Computed values

[r2SCAN] Ni2PtAl2Si [P-3m1, trigonal]: formation enthalpy = -0.63 eV per atom
[r2SCAN] HgCd3In5Ga3S16 [R3m, rhombohedral]: formation enthalpy = -0.72 eV per atom
[HSE06] Cs3Rb(SO4)Te [Pmc21]: formation enthalpy = -1.69 eV per atom
[r2SCAN] VMn8Si2B9 [Cmcm, orthorhombic]: formation enthalpy = -0.46 eV per atom
[r2SCAN] Na3BaMo4O12 [Im-3, cubic]: formation enthalpy = -2.30 eV per atom
[r2SCAN+rVV10] SrAl2Te4 [P4/nbm, tetragonal]: formation enthalpy = -1.00 eV per atom
[PBEsol] Li2Hf5B8 [P-3m1, trigonal]: formation enthalpy = -0.81 eV per atom
[r2SCAN] Sc3V15C13 [P2/m]: formation enthalpy = -0.56 eV per atom
[r2SCAN+rVV10] SrY3Si4 [Imm2, orthorhombic]: formation enthalpy = -0.77 eV per atom
[B3LYP] Ca26ThC27Se9 [P3m1]: formation enthalpy = -0.76 eV per atom
[r2SCAN+rVV10] Cu9Mg2GaSn4Te16 [P-42m, tetragonal]: formation enthalpy = -0.26 eV per atom
[HSE06+D3] BiTi6S13Cl [R3, rhombohedral]: formation enthalpy = -1.26 eV per atom
[HSE06] ilmenite CdSnO3 [R-3]: formation enthalpy = -1.46 eV per atom
[HSE06+D3] bismuth sesquioxide [P4/nmm, tetragonal]: formation enthalpy = -1.06 eV per atom; vs lab value: Bi2O3 (P21/c): formation enthalpy = -573.9 kJ/mol
[r2SCAN+rVV10] Mn3VS4 [R-3m, rhombohedral]: formation enthalpy = -1.13 eV per atom
[r2SCAN+rVV10] CdMn2FeTe4 [I-42m, tetragonal]: formation enthalpy = -0.37 eV per atom